First-principles data

| crystal | case | theory | remark | barrier for the forward reaction [eV] | activation energy of the reverse reaction [eV] | ΔE = E_final − E_initial [eV] |
|---|---|---|---|---|---|---|
| •Ge≡Ge3 defect near the GeO2/Ge(001) interface | 1.5 Å into the Ge from interface 2, total charge 0, reaction: Ge-H → H in one of that atom's back bonds | HISS | one path at one site in one model; not checked against measurements | 1.69 | 0.34 | 1.35 |